We ran GW (G0W0 from LDA) on Cs2Te (space group Fm-3m) and found that its calculated band-gap energy is 3.0 eV. In the lab, Cs2Te (Pnma) shows a band gap of 3.3 eV.
When Na2TaNbO6 (space group Pm, monoclinic) is calculated with DFT-PBEsol, the mass per unit volume is 5.599 g cm⁻³, the mean distance to the closest neighbouring atom is 2.047 angstrom, the a-axis lattice constant is 3.971 angstrom, the cell parameter along the b axis is 3.931 angstrom, the unit cell dimension c is 7.898 angstrom and the interaxial angle β in the conventional cell is 90.26 deg.
When WC-type molybdenum monophosphide is calculated with DFT (LDA), the DOS within ~0.2 eV of EF is 0.373 states/eV per atom and the average electron speed at the Fermi level is 6.455 10⁵ m/s.
We ran DFT-PBEsol on Sc3In2AlN6 (space group Cm, monoclinic) and found that its me* is 0.51 mₑ.
We ran DFT-PBE on CsPbClI2 (space group Pmmm, orthorhombic) and found that its volume per atom is 46 Å^3/atom.
We ran DFT-PBEsol on SnSrTi2O6 (space group Amm2) and found that its calculated band-gap energy is 1.8 eV.
We ran DFT-PBE on Lu4InNbO10 (space group Cc, monoclinic) and found that its average In-site bond length (4 nearest neighbors) is 2.079 angstrom.
When HfVAsP (space group Imm2, orthorhombic) (at the lattice parameters of TaVAsP) is calculated with DFT-PBE, the DOS within ~0.2 eV of EF is 0.747 states/eV per atom, the average electron speed at the Fermi level is 2.151 10⁵ m/s, the electron spin polarization in an energy window around EF is -16.82 % and the highest spin moment of any atom is 0.233 μ_B.
We ran PET-OMat-S (machine-learned potential) on Ba2TiSnO6 (space group Pmm2) (+1.5% uniaxial strain along [001]) and found that its E_strained − E_unstrained is 1.281 meV/atom and its longitudinal stress in uniaxial tension (+) or compression (−) is 1.899 GPa.
We ran DFT-r2SCAN on InAuO (space group Cmme) and found that its volume per atom is 20 Å^3/atom.
We ran MACE-MPA-0 (machine-learned potential) on cupric sulfide (space group F-43m, cubic) (remark: doubtful: it includes the strain energy of another functional's geometry) and found that its relative total energy (P63/mmc phase taken as zero) is 18.90 meV/atom.
We ran MACE-MPA-0 (machine-learned potential) on TiPt2CoSi4 (space group Pm, monoclinic) and found that its K0 is 164 GPa.
We ran RPBE+D3 on MgZnNBr (space group R3m, rhombohedral) (at p = 1 GPa) and found that its calculated band-gap energy is 1.1 eV.
We ran DFT-PBEsol on InGaO3 (space group Cm, monoclinic) and found that its shortest bond length from Ga to its first coordination sphere is 1.872 angstrom and its maximum distance from Ga to its first-shell neighbors is 2.092 angstrom.
When 1T-palladium ditelluride (biaxially strained by -3% in the (0001) plane, cell otherwise fixed) is calculated with PET-OMAD-S (machine-learned potential) (remark: without LO-TO splitting), the highest optical phonon frequency at Γ is 196 cm^-1.
We ran GW (G0W0 from PBE) on rocksalt lead(II) selenide (-0.8% (001) biaxial strain) and found that its calculated direct gap Eg,dir is 0.730 eV. As measured, unstrained PbSe (rocksalt, Fm-3m) has a smallest direct gap of 0.29 eV (300 K).
We ran BLYP on CdPbS2 (space group P-4m2) and found that its ΔHf is -0.6 eV atom⁻¹.
We ran DFT-PBE on Sn4GeS3Te2 (space group R3m, rhombohedral) (biaxially strained by +1% in the (0001) plane, cell otherwise fixed) and found that its E_strained − E_unstrained is 1.653 meV/atom and its mean in-plane stress σ∥ (positive = tensile) is 0.960 GPa.
We ran r2SCAN+SOC on hcp tantalum metal (remark: doubtful: it includes the strain energy of another functional's geometry) and found that its total energy with respect to the body-centered cubic phase is 288.2 meV/atom.
When MoPb2 (space group P6222) is calculated with DFT-PBEsol, the elastic constant C44 is 46.58 GPa, the Voigt-Reuss-Hill Poisson ratio ν_VRH is 0.307, the isotropic aggregate VP is 3.572 km/s, the transverse elastic wave velocity in the polycrystal is 1.885 km/s and the elastic-constant Debye temperature TD is 225.5 K.
We ran rev-vdW-DF2 on a sheet of SnSiCS and found that its in-plane ⟨Y2D⟩ is 64.40 N/m.
We ran DFT-HSE06 on Y3Sc4InN8 (space group Pmmm, orthorhombic) and found that its calculated direct gap Eg,dir is 1.244 eV.
We ran DFT-PBEsol on NiAu2InSn (space group P3m1, trigonal) and found that its DOS within ~0.2 eV of EF is 0.430 states/eV per atom.
We ran LDA+SOC on MoRe3S4Te4 (space group R3m, rhombohedral) (+3% (0001) biaxial strain) and found that its DOS within ~0.4 eV of EF is 0.268 states/eV per atom.
We ran DFT-PBE on HfNiSi4 (space group Amm2, orthorhombic) (at p = 4 GPa) and found that its volume per atom is 14 Å^3/atom.
When TiCo (space group Pm-3m, cubic) (+1.5% (001) biaxial strain) is calculated with MEAM (force field) (remark: without LO-TO splitting), the highest optical phonon frequency at Γ is 302 cm^-1.
We ran DFT (LDA) on Cd4SSe3 (space group Cm, monoclinic) and found that its ΔHf is -0.6 eV atom⁻¹.
We ran SevenNet-0 (machine-learned potential) on Cd2AsBr (space group P3m1, trigonal) and found that its volume per atom is 33 Å^3/atom.
We ran DFT-PBE on V2ZrTi2N5 (space group Cm, monoclinic) and found that its calculated band-gap energy is 0.0 eV.
We ran PBE+U on CsAgCrO3 (space group C2/c, monoclinic) and found that its total magnetic moment per atom is 0.0 μB/atom.
When CsKMnH6 (space group F-43m, cubic) is calculated with SCAN, the total magnetic moment per atom is 0.3 μB/atom.
We ran DFT-r2SCAN on nickel monoxide (space group P63/mmc, hexagonal) and found that its highest spin moment of any atom is 1.545 μ_B. In experiments on NiO (Fm-3m), the ordered moment is 2 μB (for Ni, bulk).